{"formula": "AgCuAl", "sg": "Imma", "xc": "GGA-PBEsol", "density of states within about 0.2 eV of the Fermi level [states/eV per atom]": 0.216}
{"formula": "Mg2Pd6B", "sg": "Fm-3m", "xc": "mBEEF", "density of states within about 0.2 eV of the Fermi level [states/eV per atom]": 0.337}
{"formula": "1T-titanium diselenide", "case": "uniaxially strained by +1.5% along [11-20]", "xc": "HSE06+D3(BJ)", "density of states within about 0.2 eV of the Fermi level [states/eV per atom]": 0.070}
{"formula": "ZrTi2V6", "sg": "C2/m", "case": "lattice parameters set to ZrTi2Nb6 values", "xc": "AM05", "density of states within about 0.2 eV of the Fermi level [states/eV per atom]": 1.667}
{"formula": "Al3Mo2Cu", "sg": "P4/mmm", "case": "-2% isotropic strain within the (001) plane", "xc": "GGA-PBEsol", "density of states within about 0.2 eV of the Fermi level [states/eV per atom]": 0.614, "mean in-plane stress, positive in tension [GPa]": -4.261}
{"formula": "Pt2NiCu3", "sg": "C2/m", "xc": "DFT-LDA", "density of states within about 0.2 eV of the Fermi level [states/eV per atom]": 0.604}
{"formula": "Mn2Hg2S3Te", "sg": "Pmmm", "xc": "r2SCAN meta-GGA", "remark": "not the ground state", "density of states within about 0.2 eV of the Fermi level [states/eV per atom]": 0.209, "spin polarisation near the Fermi level [%]": 38.42, "largest spin moment on one atom [μB]": 4.539}
{"formula": "HfTi3C3Si", "sg": "R3m", "case": "uniaxial strain ∥ [0001]: +1%, transverse dimensions constant", "xc": "r2SCAN meta-GGA", "density of states within about 0.2 eV of the Fermi level [states/eV per atom]": 0.287, "energy relative to the unstrained cell [meV/atom]": 1.380, "uniaxial stress, positive in tension [GPa]": 3.468}
{"formula": "1T-zirconium ditelluride", "case": "uniaxially strained by -2% along [11-20]", "xc": "r2SCAN meta-GGA", "density of states within about 0.2 eV of the Fermi level [states/eV per atom]": 0.246, "mean Fermi velocity [10⁵ m/s]": 4.253}
{"formula": "Sc2SbBi", "sg": "R-3m", "xc": "PBEsol+SOC", "density of states within about 0.2 eV of the Fermi level [states/eV per atom]": 0.215}
{"formula": "NbRuCoPt", "sg": "Pmmm", "case": "-1.5% isotropic strain within the (001) plane", "xc": "WC", "density of states within about 0.2 eV of the Fermi level [states/eV per atom]": 0.647, "mean Fermi velocity [10⁵ m/s]": 4.153}
{"formula": "NbW2Se6", "sg": "Cm", "xc": "r2SCAN+rVV10", "density of states within about 0.2 eV of the Fermi level [states/eV per atom]": 0.385}